First-principles data

* LaFeCuAl<sub>5</sub> intermetallic in Imm2: r2SCAN (remark: metallic, and in good metals electrons carry most of the heat) bulk over shear modulus 1.40, longitudinal sound speed 6.19 km/s, transverse sound speed 3.74 km/s, mean sound speed 4.13 km/s, Debye temperature 474 K, minimum lattice thermal conductivity 1.1 W/(m K)
* strontium zirconium oxide Sr<sub>4</sub>Zr<sub>4</sub>O<sub>11</sub> in P1: r2SCAN bulk over shear modulus 1.78, longitudinal sound speed 6.81 km/s, transverse sound speed 3.86 km/s, mean sound speed 4.29 km/s, Debye temperature 522 K, minimum lattice thermal conductivity 1.3 W/(m K)
* barium magnesium iridium oxide Ba<sub>2</sub>MgIrO<sub>6</sub> in Fm-3m: r2SCAN bulk over shear modulus 1.67, longitudinal sound speed 5.71 km/s, transverse sound speed 3.30 km/s, mean sound speed 3.66 km/s, Debye temperature 461 K, minimum lattice thermal conductivity 1.2 W/(m K)
* Ca<sub>5</sub>SeS<sub>4</sub> in C2/m: r2SCAN bulk over shear modulus 1.42, longitudinal sound speed 6.33 km/s, transverse sound speed 3.81 km/s, mean sound speed 4.22 km/s, Debye temperature 437 K, minimum lattice thermal conductivity 0.94 W/(m K)
* tetragonal PdRuLa$_2$C in P4/mmm: r2SCAN (remark: metallic, and in good metals electrons carry most of the heat) bulk over shear modulus 3.15, longitudinal sound speed 4.37 km/s, transverse sound speed 2.07 km/s, mean sound speed 2.33 km/s, Debye temperature 248 K, minimum lattice thermal conductivity 0.61 W/(m K)
* Sr3LaAl8 in R3m: r2SCAN (remark: metallic, and in good metals electrons carry most of the heat) bulk over shear modulus 1.31, longitudinal sound speed 5.54 km/s, transverse sound speed 3.41 km/s, mean sound speed 3.76 km/s, Debye temperature 393 K, minimum lattice thermal conductivity 0.85 W/(m K)
* SrCoRuP2 in I-4m2: r2SCAN (remark: metallic, and in good metals electrons carry most of the heat) bulk over shear modulus 1.84, longitudinal sound speed 5.46 km/s, transverse sound speed 3.06 km/s, mean sound speed 3.41 km/s, Debye temperature 391 K, minimum lattice thermal conductivity 0.96 W/(m K)
* Ba2Rh5Si4 in Fmmm: r2SCAN (remark: metallic, and in good metals electrons carry most of the heat) bulk over shear modulus 2.42, longitudinal sound speed 5.01 km/s, transverse sound speed 2.59 km/s, mean sound speed 2.89 km/s, Debye temperature 324 K, minimum lattice thermal conductivity 0.80 W/(m K)
* Hf<sub>3</sub>NiRhAuAl<sub>3</sub> in P-6: r2SCAN (remark: metallic, and in good metals electrons carry most of the heat) bulk over shear modulus 1.94, longitudinal sound speed 5.00 km/s, transverse sound speed 2.77 km/s, mean sound speed 3.08 km/s, Debye temperature 358 K, minimum lattice thermal conductivity 0.89 W/(m K)
* Mg3RhSn in Cmcm: r2SCAN (remark: metallic, and in good metals electrons carry most of the heat) bulk over shear modulus 2.10, longitudinal sound speed 4.88 km/s, transverse sound speed 2.63 km/s, mean sound speed 2.94 km/s, Debye temperature 325 K, minimum lattice thermal conductivity 0.78 W/(m K)
* Au<sub>3</sub>GeP<sub>7</sub> in P2<sub>1</sub>/m: r2SCAN (remark: metallic, and in good metals electrons carry most of the heat) bulk over shear modulus 2.01, longitudinal sound speed 4.75 km/s, transverse sound speed 2.60 km/s, mean sound speed 2.90 km/s, Debye temperature 326 K, minimum lattice thermal conductivity 0.79 W/(m K)
* barium titanium niobium oxide Ba<sub>4</sub>TiNb<sub>3</sub>O<sub>12</sub> in Im-3m: r2SCAN+U (remark: metallic, and in good metals electrons carry most of the heat) bulk over shear modulus 1.75, longitudinal sound speed 7.00 km/s, transverse sound speed 3.98 km/s, mean sound speed 4.43 km/s, Debye temperature 553 K, minimum lattice thermal conductivity 1.5 W/(m K)
* SrIrAl intermetallic in P4/nmm: r2SCAN (remark: metallic, and in good metals electrons carry most of the heat) bulk over shear modulus 2.01, longitudinal sound speed 3.52 km/s, transverse sound speed 1.93 km/s, mean sound speed 2.15 km/s, Debye temperature 226 K, minimum lattice thermal conductivity 0.51 W/(m K)
* yttrium gold sulfide Y<sub>4</sub>AuS<sub>2</sub> in Cmcm: r2SCAN (remark: metallic, and in good metals electrons carry most of the heat) bulk over shear modulus 1.89, longitudinal sound speed 4.80 km/s, transverse sound speed 2.67 km/s, mean sound speed 2.98 km/s, Debye temperature 306 K, minimum lattice thermal conductivity 0.67 W/(m K)
* RbAg<sub>2</sub>FeV<sub>2</sub>O<sub>8</sub> in P-3: r2SCAN+U bulk over shear modulus 2.72, longitudinal sound speed 5.30 km/s, transverse sound speed 2.63 km/s, mean sound speed 2.95 km/s, Debye temperature 367 K, minimum lattice thermal conductivity 1.0 W/(m K)
* diiron silicide in P4/mmm: r2SCAN (remark: metallic, and in good metals electrons carry most of the heat) bulk over shear modulus 2.02, longitudinal sound speed 7.24 km/s, transverse sound speed 3.95 km/s, mean sound speed 4.41 km/s, Debye temperature 597 K, minimum lattice thermal conductivity 1.7 W/(m K)
* monoclinic MnC6N2H4Br2 in P2_1: r2SCAN+rVV10 bulk over shear modulus 2.28, longitudinal sound speed 3.08 km/s, transverse sound speed 1.62 km/s, mean sound speed 1.81 km/s, Debye temperature 221 K, minimum lattice thermal conductivity 0.59 W/(m K)
* vanadium silicide V<sub>6</sub>Si<sub>5</sub> in Ibam: r2SCAN (remark: metallic, and in good metals electrons carry most of the heat) bulk over shear modulus 1.37, longitudinal sound speed 8.23 km/s, transverse sound speed 5.01 km/s, mean sound speed 5.53 km/s, Debye temperature 702 K, minimum lattice thermal conductivity 1.8 W/(m K)
* ScPtCuSn intermetallic in F-43m: r2SCAN (remark: metallic, and in good metals electrons carry most of the heat) bulk over shear modulus 5.11, longitudinal sound speed 4.09 km/s, transverse sound speed 1.61 km/s, mean sound speed 1.83 km/s, Debye temperature 212 K, minimum lattice thermal conductivity 0.62 W/(m K)
* Mo<sub>2</sub>Te<sub>3</sub>Se in P3m1: r2SCAN+rVV10 bulk over shear modulus 1.36, longitudinal sound speed 3.35 km/s, transverse sound speed 2.04 km/s, mean sound speed 2.26 km/s, Debye temperature 232 K, minimum lattice thermal conductivity 0.49 W/(m K)
* LaAgGeTe<sub>3</sub> in P2<sub>1</sub>/m: r2SCAN+rVV10 bulk over shear modulus 1.65, longitudinal sound speed 3.30 km/s, transverse sound speed 1.91 km/s, mean sound speed 2.12 km/s, Debye temperature 205 K, minimum lattice thermal conductivity 0.42 W/(m K)
* SrZnIn intermetallic in C2/m: r2SCAN (remark: metallic, and in good metals electrons carry most of the heat) bulk over shear modulus 1.55, longitudinal sound speed 3.70 km/s, transverse sound speed 2.18 km/s, mean sound speed 2.41 km/s, Debye temperature 241 K, minimum lattice thermal conductivity 0.50 W/(m K)
* barium magnesium fluoride Ba<sub>6</sub>Mg<sub>11</sub>F<sub>34</sub> in P-1: r2SCAN bulk over shear modulus 1.78, longitudinal sound speed 5.23 km/s, transverse sound speed 2.97 km/s, mean sound speed 3.30 km/s, Debye temperature 416 K, minimum lattice thermal conductivity 1.1 W/(m K)
* Au(AsF<sub>6</sub>)F in P2<sub>1</sub>/c: r2SCAN+rVV10 bulk over shear modulus 2.48, longitudinal sound speed 2.23 km/s, transverse sound speed 1.14 km/s, mean sound speed 1.28 km/s, Debye temperature 156 K, minimum lattice thermal conductivity 0.42 W/(m K)
* Ti<sub>9</sub>C<sub>2</sub>N<sub>4</sub> in P-3c1: r2SCAN (remark: metallic, and in good metals electrons carry most of the heat) bulk over shear modulus 1.88, longitudinal sound speed 8.90 km/s, transverse sound speed 4.96 km/s, mean sound speed 5.53 km/s, Debye temperature 731 K, minimum lattice thermal conductivity 2.1 W/(m K)
* VMnIr<sub>6</sub> intermetallic in P-6m2: r2SCAN (remark: metallic, and in good metals electrons carry most of the heat) bulk over shear modulus 1.93, longitudinal sound speed 5.31 km/s, transverse sound speed 2.94 km/s, mean sound speed 3.28 km/s, Debye temperature 407 K, minimum lattice thermal conductivity 1.1 W/(m K)
* scandium hafnium arsenide Sc<sub>5</sub>Hf<sub>3</sub>As<sub>8</sub> in R-3m: r2SCAN (remark: metallic, and in good metals electrons carry most of the heat) bulk over shear modulus 1.50, longitudinal sound speed 5.35 km/s, transverse sound speed 3.18 km/s, mean sound speed 3.52 km/s, Debye temperature 385 K, minimum lattice thermal conductivity 0.88 W/(m K)
* ErRh2B2C in I4/mmm: r2SCAN (remark: metallic, and in good metals electrons carry most of the heat) bulk over shear modulus 4.23, longitudinal sound speed 5.56 km/s, transverse sound speed 2.36 km/s, mean sound speed 2.66 km/s, Debye temperature 345 K, minimum lattice thermal conductivity 1.1 W/(m K)
* BaMg<sub>4</sub>Ag<sub>2</sub> intermetallic in P4<sub>2</sub>/mnm: r2SCAN (remark: metallic, and in good metals electrons carry most of the heat) bulk over shear modulus 2.36, longitudinal sound speed 3.84 km/s, transverse sound speed 2.00 km/s, mean sound speed 2.24 km/s, Debye temperature 228 K, minimum lattice thermal conductivity 0.51 W/(m K)
* lanthanum yttrium sulfide La<sub>4</sub>Y<sub>11</sub>S<sub>22</sub> in C2/m: r2SCAN (remark: metallic, and in good metals electrons carry most of the heat) bulk over shear modulus 2.09, longitudinal sound speed 5.44 km/s, transverse sound speed 2.94 km/s, mean sound speed 3.28 km/s, Debye temperature 337 K, minimum lattice thermal conductivity 0.75 W/(m K)
* LaMnGeO<sub>5</sub> in P-1: r2SCAN+U bulk over shear modulus 2.24, longitudinal sound speed 5.93 km/s, transverse sound speed 3.14 km/s, mean sound speed 3.50 km/s, Debye temperature 447 K, minimum lattice thermal conductivity 1.2 W/(m K)
* NbFeRhPt in Pmmm: r2SCAN (remark: metallic, and in good metals electrons carry most of the heat) bulk over shear modulus 1.87, longitudinal sound speed 5.57 km/s, transverse sound speed 3.12 km/s, mean sound speed 3.47 km/s, Debye temperature 423 K, minimum lattice thermal conductivity 1.1 W/(m K)